Formula  Space group  Case  Functional  Remark  Result  experiment
monoclinic RhNi2Cu5  C2/m  -  MACE-MPA-0 (machine-learned potential)  without LO-TO splitting  top zone-centre optical mode 240 cm^-1  -
trigonal ScHf3C2Te2  P3m1  -  GGA-PBEsol  -  enthalpy of formation -0.95 eV/atom  -
tetragonal Ti3Pd5  P4/mmm  -  HSE  -  electronic density of states near the Fermi level (within about 0.2 eV) 0.464 states/eV per atom  -
monoclinic Cu2Al2SeTe3  C2  -  r²SCAN  -  cell volume per atom 25.9 Å^3/atom  -
orthorhombic Cs2ZnSi  Cmcm  -3% biaxial strain in the (001) plane  HSE  -  computed energy gap 1.08 eV  -
rhombohedral Y3ScO6  R-3  +0.75% biaxial strain in the (10-10) plane  HSE  -  cell volume per atom 14.2 Å^3/atom  -
tetragonal W2MoSi2  P4/mbm  -  BEEF-vdW  doubtful  electronic density of states near the Fermi level (within about 0.2 eV) 0.536 states/eV per atom  -
CdCo7O8  P3m1  -  r²SCAN  not the ground state  D_calc 5.538 g/cm³; avg. NN distance r_NN 1.973 Å; unit cell dimension a 3.271 Å; cell length c 21.13 Å; mean distance d_avg of the 4 nearest atoms from the Co site 1.974 Å  -
orthorhombic Ti2Co7  Fmmm  -  r²SCAN  doubtful  unit cell dimension a 4.444 Å; unit cell dimension b 8.277 Å; cell length c 11.73 Å; D_calc 7.825 g/cm³; avg. NN distance r_NN 2.342 Å  -
tetragonal Mg4Ir4Ga2SiGe  I4mm  -  HSE  -  electronic density of states near the Fermi level (within about 0.4 eV) 0.230 states/eV per atom  -
RuRhNiCu  Cmm2  -  r²SCAN  -  electronic density of states near the Fermi level (within about 0.2 eV) 1.326 states/eV per atom; Fermi-surface average of v_F 2.830 10⁵ m/s  -
tetragonal Zr4Pd4In2BiSb  I-4  +0.5% biaxial strain in the (001) plane  HSE  -  strain perpendicular to the (001) plane -0.484 %  -
Na2AlH5  P4/mmm  +1.2% biaxial strain in the (110) plane  AM05  -  computed min. direct gap 2.002 eV  -
monoclinic MnVCl4I2  C2/m  -  rVV10  -  enthalpy of formation -1.09 eV/atom  -
orthorhombic MnPtBi2O8  Cmmm  -  PBEsol+DMFT  -  largest persistent d-electron local moment in the paramagnet 3.065 Bohr magnetons; maximum short-time (τ = 0) d-shell moment 3.268 Bohr magnetons  -
cubic molybdenum dioxide  Fm-3m  -  r²SCAN  -  enthalpy of formation -2.02 eV/atom  MoO2 (monoclinic, P21/c): formation enthalpy = -2.029 eV/atom (298 K)
Pd5Zn3  Cmmm  +1.5% biaxial strain in the (010) plane  r²SCAN  -  unit cell dimension a 6.952 Å; unit cell dimension b 8.072 Å; cell length c 4.134 Å; D_calc 10.43 g/cm³; avg. NN distance r_NN 2.629 Å; min. Pd–1NN distance 2.571 Å  -
hexagonal niobium monosulfide  P-6m2  -  SG4  -  electronic density of states near the Fermi level (within about 0.2 eV) 0.591 states/eV per atom; Fermi-surface average of v_F 5.961 10⁵ m/s  -
tetragonal Hg2SnSiP4  I-4  -  PET-OMAD-S+D3(BJ) (machine-learned potential)  -  bulk modulus 80 GPa  -
rhombohedral LuZn2SbO6  R3  -  TASK  -  m_h* (harmonic average over directions) 2.821 m_e  -
CoNi4  I4/m  +3% shear strain between [110] and [001]  r²SCAN  -  electronic density of states near the Fermi level (within about 0.2 eV) 1.144 states/eV per atom; spin polarization near E_F -75.47 %; largest local magnetic moment (spin contribution) 2.004 Bohr magnetons; strain energy E_s 4.330 meV atom⁻¹; shear component of the stress tensor 4.435 GPa  -
PdCo2AsTe  P21/m  -  SevenNet-0 (machine-learned potential)  -  cell volume per atom 17.3 Å^3/atom  -
fcc iron  -  -1.5% uniaxial strain along [110], other dimensions held  GGA-PBEsol  -  net spin moment 0.35 Bohr magnetons per atom  Fe (fcc, Fm-3m): saturation moment per atom = 2.5 μB (film, metastable fcc, epitaxial, high-spin, lattice constant 3.65 A)
cubic Zn3PbTe4  Pm-3m  -  optB88-vdW  doubtful: it includes the strain energy of another functional's geometry  enthalpy of formation -0.16 eV/atom  -